Crystal & Space group & System & Functional & Remark & Result \\
\hline
pristine monoclinic HfO$_2$(001) & - & surface O atom (bonded to 2 Hf; 0.1 Å below the adsorbate-free surface's top heavy atom) beside intact adsorbed RuCp2, at a coverage of 0.95/nm² & r2SCAN on r2SCAN+rVV10 geometries & the surface is metastable, as it has a lower form; a bond of the surface opens & net Bader charge of the oxygen atom in the ground state -1.24 e; final-state Bader charge of O, including the core-hole charge -0.74 e \\
(0001) face of hexagonal-phase La$_2$O$_3$ after hydroxylation, with OH at an areal density of 10.0 nm⁻² & - & surface O atom (bonded to 3 La, and to Al of the adsorbate; 0.8 Å below the adsorbate-free surface's top heavy atom) beside the adsorbed product of the step O-AlMe2* + H2O → O-AlMe(OH)* + CH4 (earlier: AlMe3 monomer binds at O-H and loses Me as CH4), at a coverage of 0.83/nm² & r2SCAN on r2SCAN+rVV10 geometries & one of several forms of this termination; the surface is metastable, as it has a lower form; the product may have lower forms; a little less sure, as it converged slowly & final-state Bader charge of O, including the core-hole charge -0.89 e \\
monoclinic ZrO$_2$ & P2$_1$/c, No. 14 & complex formed by nitrogen substituting for oxygen and calcium substituting for zirconium, q = +3, 3-fold coordinated O site, host O–Zr bond lengths 2.05–2.16 Å & r2SCAN & - & Bader effective charge of an individual O atom at a distance of 3.5 Å from the defect center -1.31 e; Bader effective charge of an individual O atom at a distance of 3.8 Å from the defect center -1.34 e; Bader effective charge of an individual O atom at a distance of 4.1 Å from the defect center -1.31 e; average Bader charge of 2 O atoms 4.4 Å from the defect center -1.35 e; Bader effective charge of an individual O atom at a distance of 4.6 Å from the defect center -1.33 e; Bader effective charge of an individual O atom at a distance of 5.5 Å from the defect center -1.33 e \\